First-principles data

## ζ-V2O5
r2SCAN results
energy offset between the first and second valence bands: 0.20 eV

## ZnGa2Te2Se2 [No. 5]
r2SCAN+rVV10 results
energy offset between the first and second valence bands: 0.26 eV

## CuGaGeTe4 [No. 82]
r2SCAN+rVV10 results
energy offset between the first and second valence bands: 0.00 eV

## C14H12N2O [P-1]
r2SCAN+rVV10 results
energy offset between the first and second valence bands: 0.27 eV

## NaLiB2N2H10 [No. 2]
r2SCAN results
energy offset between the first and second valence bands: 0.00 eV

## Y3AlSe6 [No. 36]
r2SCAN+rVV10 results
energy offset between the first and second valence bands: 0.05 eV

## K5LiGe2O7 [No. 14]
r2SCAN results
energy offset between the first and second valence bands: 0.00 eV

## tetragonal CsPb2Cl5 [I4/mcm]
r2SCAN+rVV10 results
energy offset between the first and second valence bands: 0.00 eV

## Zn4Ta2O9 [No. 165]
r2SCAN results
energy offset between the first and second valence bands: 0.00 eV

## Na3TaSeS3 [R3m]
r2SCAN+rVV10 results
energy offset between the first and second valence bands: 0.00 eV

## LiAgMgCl4 [No. 74]
r2SCAN results
energy offset between the first and second valence bands: 0.03 eV

## SmTbO2Br2 [No. 99]
r2SCAN+rVV10 results
energy offset between the first and second valence bands: 0.03 eV